Calculated properties

We ran r2SCAN on a Pb-on-Sn substitution in Sn₃In₃Y₁₀ [P-62m] (substituted fraction x = 1/6) and found that its DOS near E_F (about ±0.4 eV) is 0.714 states/eV per atom.
We ran HISS on a Ge-on-Ti substitution in alpha-AuTi (substituted fraction x = 1/16) and found that its DOS near E_F (about ±0.4 eV) is 0.348 states/eV per atom.